{"compound": "gas-phase ion-pair formation e⁻ + Zr(NH2)(NMe2)2 → Zr(NMe2)2⁺ + NH2⁻ + e⁻", "method": "r2SCAN-D4//ωB97X-D3(BJ)", "remark": "not checked against measurements", "thermochemical threshold energy at 0 K [eV]": 9.20}
{"compound": "the reaction CHCHC* → CHC* + CH* on Si-terminated tetragonal WSi2(112)", "method": "rev-vdW-DF2", "remark": "a much lower path may exist", "C-C distance in the transition state (breaking bond) [Å]": 2.10, "magnitude of the transition state's imaginary frequency (rigid slab) [cm-1]": 485, "net Bader charge on the adsorbate in the transition state [e]": -3.09, "zero-point correction to the forward barrier [eV]": -0.10}
{"compound": "SiO2 on the polar faces of GaN", "system": "Ga atom (bonded to 3 N at 1.93 to 1.94 Å; 2.0 Å from the defect's centre; 5.9 Å into the GaN from the interface at the Ga face (0001) of GaN) at an N vacancy (charge +1; 5.9 Å into the GaN from the interface at the N face (000-1) of GaN) in a stack", "method": "r2SCAN ΔSCF on HSE06 geometries", "remark": "atoms' shifts narrowly missed their lab check; one small model of the interface", "core-level Ga 2p binding-energy shift (relative to the mean line inside the GaN without the defect) [eV]": 0.59}
{"compound": "hydrolytic cleavage of the indium–arsenic bond of the InAs model compound In(OH)₂(H₂O)-AsH₂ facilitated by aqueous NH₃", "system": "1 M etchant, 3 more waters treated explicitly, bond from the metal to the incoming group forms first", "method": "ωB97M-V/C-PCM//B3LYP-D4", "remark": "this method missed its lab check; includes the metal's uptake of water; the metal may hold too few waters", "Gibbs energy of the third intermediate relative to the separated reactants (with the bond whole and no new group other than water on the metal, 25 °C) [kJ/mol]": 42.5, "Gibbs energy of the product complex relative to the separated reactants (25 °C) [kJ/mol]": 32.2}
{"compound": "non-polar orthorhombic (Pbcn) Hf0.5Zr0.5O2 with Ga on 12.5% of the cation sites and Nb on 12.5% of the cation sites", "system": "stress-free, one quasi-random Hf12Zr12Ga4Nb4O64 cell", "method": "r2SCAN+rVV10", "effective coordination number of Ga": 5.5, "mean bond length of Ga [Å]": 1.999, "effective coordination number of Hf": 5.7, "mean bond length of Hf [Å]": 2.074, "effective coordination number of Zr": 5.7, "mean bond length of Zr [Å]": 2.088}
{"compound": "Sn on Ga's site near the interface of amorphous HfO2 on amorphous InGaZnO4", "system": "6.2 Å into the amorphous InGaZnO4 from interface 1", "method": "hybrid DFT (HSE06)", "remark": "one site in one model; shallow levels aren't counted", "stable charge across the gap of amorphous InGaZnO4 [e]": 1}
{"compound": "amorphous InGaZnO₄ cooled from the melt at 3 K/ps", "system": "Zn atom (neighbours O at 1.96, 1.96, 2.00, 2.14 and 2.34 Å; nearest metal Ga at 2.80 Å; 3.02 Å from the defect) at interstitial H (charge +1; as a hydroxyl; nearest metals Zn at 2.4 Å, In at 2.7 Å, Zn at 2.9 Å, Ga at 3.0 Å and Zn at 3.0 Å)", "method": "HSE06 ΔSCF on r2SCAN geometries", "remark": "not checked against measurements; a learned potential made the glass; includes a lasting rearrangement of the glass; without the cell's charged background, about 0.2 eV higher per unit of positive charge", "core-level Zn 2p binding-energy shift (relative to its element's mean in the defect-free film) [eV]": -0.21}
{"compound": "Si0.5Ge0.5(100), with OH on each dimer's Si and H on its Ge, on alternate sides of the row", "system": "reaction OH* + aniline → NHPh* + H2O, surface cell area 1.22 nm²", "method": "ωB97M-V//r2SCAN+rVV10", "remark": "not checked against measurements; one random arrangement of the alloy", "reaction energy (from the separated reactants to the adsorbed products) [eV]": -0.60, "reaction energy (from the separated reactants to the separated products) [eV]": 0.03, "desorption energy of the gaseous product [eV]": 0.63}
{"compound": "β-Si₃N₄(0001) surface with 6.0 NH₂ groups and 6.0 NH groups per nm²", "system": "etch step (*N)2(*NH)Si(OH) + HF(g) → (*N)(*NH)SiF(OH) + *NH (HF breaking the Si-N back bond (to *N)), cell area 1.50 nm²", "method": "r2SCAN+rVV10", "zero-point correction to the activation barrier (from the adsorbed state) [eV]": 0.03, "zero-point correction to the transition-state energy (relative to the separated reactants) [eV]": 0.09, "zero-point correction to the adsorption energy before reaction [eV]": 0.06, "zero-point correction to the reaction energy (from the separated reactants to the product) [eV]": 0.10}
{"compound": "amorphous SiO2 with 4.1 OH per nm²", "system": "reaction O-H* + RuCp2 → O-Ru(C5H5)* + CpH (RuCp2 = bis(cyclopentadienyl)ruthenium) at a full inhibitor layer of trimethoxy(propyl)silane (bound by Si(nPr)(OMe)3 + H* → SiC5H13O2* + CH4O; 2.8 per nm²), 1.45 nm² cell, gas at 10 Pa", "method": "transition-state theory on ωB97M-V//r2SCAN+rVV10", "remark": "not checked against measurements; from a constrained structure, not a true saddle; one patch of a glass that a learned potential made; the final products' energy is unknown; the slab has a lower form; with estimated vibrations", "log10 of the net rate per site in s⁻¹, ignoring competing reactions (150 °C)": -60.9, "log10 of the net rate per site in s⁻¹, ignoring competing reactions (250 °C)": -49.4, "log10 of the net rate per site in s⁻¹, ignoring competing reactions (350 °C)": -41.6}
{"compound": "amorphous Ga₂O₃", "system": "O atom (neighbours Ga at 1.83 Å (which has 4 O), Ga at 1.91 Å (5 O), Ga at 1.93 Å (6 O)), quenched sample no. 2, free of defects, convolved with a 1 eV broadening function, energies calibrated on the observed peak of ZnO", "method": "r2SCAN with half a core hole", "remark": "such values missed their lab check; a learned potential made the glass", "onset of the O K-edge absorption (where the cross-section reaches 0.25 Mb) [eV]": 533.19, "centroid of the O K-edge absorption (over 528 to 548 eV) [eV]": 539.38, "peak energy of the O K-edge absorption (1st of 3 peaks) [eV]": 535.4, "peak energy of the O K-edge absorption (2nd of 3 peaks) [eV]": 538.6, "peak energy of the O K-edge absorption (3rd of 3 peaks) [eV]": 541.6}
{"compound": "freestanding ZrO₂ membrane with (010) faces and 6 cation layers, derived from the polar oIII polymorph (Pca2_1)", "system": "polar axis along c, under -1.5% biaxial strain, clean surfaces", "method": "r2SCAN+rVV10", "remark": "not checked against measurements; the k-mesh can miss a band edge", "ionisation energy (mean of both faces) [eV]": 7.36, "electron affinity (mean of both faces) [eV]": 3.13, "computed band gap (counting any surface states) [eV]": 4.2}
{"compound": "a-InGaZnO (In:Ga:Zn = 1:1:4)", "system": "In atom (bonded to 5 O; 3.46 Å from the defect) at interstitial H (charge -1; as a hydroxyl; nearest metals Zn at 2.5 Å, Zn at 2.5 Å, Zn at 2.5 Å, Zn at 2.6 Å and Zn at 3.1 Å)", "method": "DFT (r2SCAN)", "remark": "not checked against measurements; a learned potential made the glass; metals trap two of the electrons, and in HSE06 such forms are almost never as stable as charge +1; without the cell's charged background, about 0.2 eV higher per unit of positive charge; with the core hole its sign may differ", "initial-state In 1s binding-energy shift (relative to its element's mean in the defect-free film) [eV]": -0.06, "initial-state In 1s binding-energy shift (relative to the same atom without the defect) [eV]": -0.05}
{"compound": "methyl-terminated OSG (SiCOH) with Me/Si = 1.0 (Si₂₂C₂₂O₃₃H₆₆ cell)", "system": "one Ne atom, at the minimum-energy site of one simulation cell, centre 2.48 Å from the closest atom of the guest-free glass, closest contact Ne···H = 2.69 Å", "method": "rev-vdW-DF2 on r2SCAN+rVV10 geometries", "remark": "not checked against measurements; the glass is a bond-switching model", "solution energy (from the free gas, negative if bound) [eV]": -0.09}
{"compound": "Si (Fd-3m) with Bi on 0.781% of the Si sites (3.9×10²⁰ cm⁻³)", "system": "periodic array of neutral dopants, at the undoped r2SCAN lattice, no spin-orbit coupling", "method": "HSE06 on r2SCAN geometries", "remark": "not checked against measurements", "Fermi level above the conduction band edge [eV]": 0.159}
{"compound": "amorphous oxide of In and Zn in the atomic ratio 2:1", "system": "In atom (bonded to 5 O at 2.05 to 2.23 Å), pristine structure from quench run 2", "method": "r2SCAN with semicore states", "remark": "such values missed their lab check, which had only other elements; a learned potential made the glass; the sign means little, as η is near 1", "quadrupole coupling C_Q of ¹¹⁵In [MHz]": -165}
{"compound": "bare Mo(110)", "system": "reaction MoOCl4 → MoOCl3* + Cl* at a full inhibitor layer of pyridine (bound by pyridine → C5H4N* + ½ H2; 4.6 per nm²), 1.54 nm² cell, gas at 10 Pa", "method": "transition-state theory on optB88-vdW//r2SCAN+rVV10", "remark": "not checked against measurements; a higher saddle may lie on the way; each molecule is taken to wait as the bound ion; from a constrained structure, not a true saddle; the adsorbed precursor is ionized, so this holds only at about one per cell; the top may be a constrained point on the way into the layer; with estimated vibrations", "Arrhenius activation energy of the reaction from the adsorbed state (400 °C) [eV]": 2.35, "log10 of the rate constant of the reaction from the adsorbed state in s⁻¹ (400 °C)": -5.4, "log10 of the forward rate per site in s⁻¹, ignoring the reverse reaction (400 °C)": -5.4}
{"compound": "amorphous oxide of In and Ga in the atomic ratio 1:2", "system": "O atom (bonded to 2 In and 1 Ga; 1.64 Å from the defect) at an O vacancy (charge +2; the missing O was bonded to 1 In and 2 Ga; nearest metals Ga at 1.7 Å, Ga at 1.9 Å, In at 2.2 Å, In at 3.2 Å and Ga at 3.5 Å)", "method": "LAK on r2SCAN geometries", "remark": "such values missed their lab check; a learned potential made the glass", "quadrupole coupling C_Q of ¹⁷O [MHz]": 4.66}
{"compound": "diamond cubic silicon", "space_group": "Fd-3m", "system": "Ruᵢ center, charge +1, spin 1/2, about D2d symmetry, nucleus: Ru with 10 Si at 2.44 to 2.77 Å, part of the defect and with the most spin", "method": "DD-PBE0 on HSE06 geometries", "remark": "transition-metal guests' couplings missed their lab check; the orbital term is left out, and may be large", "isotropic ¹⁰¹Ru hyperfine coupling a [MHz]": 38.5, "axial ¹⁰¹Ru hyperfine coupling b (A∥ = a + 2b) [MHz]": -16.6}
{"compound": "sinoite (disilicon dinitride oxide)", "system": "V_N center, charge 0, spin 1/2, about C1 symmetry, nucleus: O with 2 Si at 1.62 to 1.63 Å, 1.62 Å from the atom with the most spin", "method": "hybrid DFT (HSE06)", "remark": "a lower, rearranged state exists; the state is in doubt", "principal ¹⁷O hyperfine value (smallest in size) [MHz]": -34.4, "principal ¹⁷O hyperfine value (middle in size) [MHz]": -35.6, "principal ¹⁷O hyperfine value (largest in size) [MHz]": -65.8, "core-polarization part of the isotropic ¹⁷O hyperfine coupling [MHz]": 7.47}
{"compound": "aqueous half-reaction [Au(C2O4)(H2O)2]⁺ + 2 e⁻ ⇌ [Au(C2O4)(H2O)]⁻ + H2O", "system": "ligand, in any protonation state: oxalate", "method": "PBE0-D3(BJ)/SMD//B3LYP-D4 with no outer waters and a literature proton hydration energy", "remark": "the same calculation in ωB97M-V/SMD missed its lab check; the method's mean absolute error on like measurements is 0.38 V", "standard reduction potential vs SHE [V]": 1.33}
{"compound": "free-standing 1T-HfS₂ monolayer with Sn at the S site", "method": "hybrid DFT (HSE06)", "remark": "such sites, shapes and spins missed their lab check", "net spin moment (charge -1) [μB]": 1, "distance from the Sn atom to its nearest neighbour, Hf (charge -1) [Å]": 2.87, "Bader charge of the Sn atom (charge -1) [e]": -0.61, "net spin moment (charge -2) [μB]": 0.0, "distance from the Sn atom to its nearest neighbour, Hf (charge -2) [Å]": 2.82, "Bader charge of the Sn atom (charge -2) [e]": -0.92}
{"compound": "manganese atom replacing selenium in a free-standing 2H-WSe₂ monolayer", "method": "rev-vdW-DF2", "remark": "not checked against measurements", "formation energy when neutral (from α-Mn and solid Se) [eV]": 3.41}
{"compound": "reaction SiC* → C* + Si* on Ni-terminated δ-Ni2Si(100) (axes b < a < c)", "method": "harmonic transition-state theory on optB88-vdW//rev-vdW-DF2", "remark": "the same calculation in rev-vdW-DF2 missed its lab check on barriers; the surface itself rearranges", "log10 of the forward rate constant in s⁻¹ (200 °C)": 8.7, "log10 of the forward rate constant in s⁻¹ (300 °C)": 9.4, "log10 of the forward rate constant in s⁻¹ (400 °C)": 9.9, "log10 of the backward rate constant in s⁻¹ (300 °C, per site at unit coverages)": 9.5}
{"compound": "M-phase (P21/c) Hf₀.₅Zr₀.₅O₂ (111) film with 5 layers of metal ions and vacuum on both sides", "system": "alternating Hf/Zr layers, coverage of 5 H₂O per 49 Å² surface cell on each side", "method": "r2SCAN+rVV10", "remark": "not checked against measurements; some molecules are loosely bound and turn easily; sensitive to the arrangement of H", "spacing between cation layers 1 and 2 (counted from the face with the higher vacuum level) [Å]": 2.828, "spacing between cation layers 2 and 3 (counted from the face with the higher vacuum level) [Å]": 2.831, "spacing between cation layers 3 and 4 (counted from the face with the higher vacuum level) [Å]": 2.830, "spacing between cation layers 4 and 5 (counted from the face with the higher vacuum level) [Å]": 2.829}
{"compound": "Sr₂TiO₄:Ca (Ruddlesden-Popper structure, 2 Ca in place of Sr per 4 f.u.)", "system": "lowest arrangement found, stress-free, space group Cm, the ideal Ruddlesden-Popper cell's axes a ≤ b", "method": "DFT-PBEsol", "remark": "the same calculation in PBEsol on the r2SCAN+rVV10 structure missed its lab check; its symmetry isn't settled", "optical permittivity along a": 5.13, "optical permittivity along b": 5.14, "optical permittivity along c": 4.83}
{"compound": "an antiparallel bilayer of PtS2 in AbC AcB stacking", "system": "at +2% biaxial strain, sites lettered from the bottom, anions in capitals", "method": "rev-vdW-DF2", "remark": "not checked against measurements; sensitive to the choice of valence shells", "interlayer spacing between the facing atomic planes [Å]": 2.741}
{"compound": "CH2CNH adsorbed on Si-terminated CoSi2(111)", "method": "detailed balance with unit sticking on RPBE//rev-vdW-DF2", "remark": "the same calculation in rev-vdW-DF2 missed its lab check on binding energies", "log10 of the desorption rate constant in s⁻¹ (200 °C)": 5.1, "log10 of the desorption rate constant in s⁻¹ (300 °C)": 7.4, "log10 of the desorption rate constant in s⁻¹ (400 °C)": 9.1}
{"compound": "the reaction Al(C2H5)F* → AlF* + C2H5* on Al/Co-terminated CoAl(110)", "method": "harmonic transition-state theory on optB88-vdW//rev-vdW-DF2", "remark": "the same calculation in rev-vdW-DF2 missed its lab check on barriers", "log10 of the forward rate constant in s⁻¹ (200 °C)": 8.4, "log10 of the forward rate constant in s⁻¹ (300 °C)": 9.1, "log10 of the forward rate constant in s⁻¹ (400 °C)": 9.5, "log10 of the backward rate constant in s⁻¹ (300 °C, per site at unit coverages)": 8.5}
{"compound": "CH₂CN(a) → CHCN(a) + H(a) on the Cu(111) facet", "method": "harmonic transition-state theory on rev-vdW-DF2", "remark": "this method missed its lab check on barriers", "log10 of the forward rate constant in s⁻¹ (200 °C)": -0.5, "log10 of the forward rate constant in s⁻¹ (300 °C)": 1.8, "log10 of the forward rate constant in s⁻¹ (400 °C)": 3.5, "log10 of the backward rate constant in s⁻¹ (300 °C, per site at unit coverages)": 6.4}
{"compound": "model ruthenium native oxide, disordered RuO₂ on Ru(0001), OH density 3.8 per nm²", "system": "MoCl5 adsorbed on a full inhibitor layer of acetic acid (bound by AcOH + OH* → C2H3O2* + H2O; 3.8 per nm²), less one molecule per cell,, surface cell area 1.57 nm²", "method": "transition-state theory on optB88-vdW//r2SCAN+rVV10", "remark": "not checked against measurements; its electronic state is in doubt; one patch of a glass that a learned potential made; the reference layer relaxed to a lower form; with estimated vibrations", "Arrhenius activation energy of molecular desorption (400 °C) [eV]": 1.78, "log10 of the rate constant of molecular desorption in s⁻¹ (250 °C)": 1.8, "log10 of the rate constant of molecular desorption in s⁻¹ (400 °C)": 5.6, "log10 of the rate constant of molecular desorption in s⁻¹ (550 °C)": 8.1}
{"compound": "gas-phase oxidative addition Ru(cymene) + HI → RuH(cymene)I", "system": "cymene: p-cymene", "method": "r2SCAN-D4//ωB97X-D3(BJ) (ωB97X-V for some structures)", "remark": "the same calculation in ωB97M-V missed its lab check on transition metals' reaction enthalpies", "reaction enthalpy at 298 K [kJ/mol]": -303.4}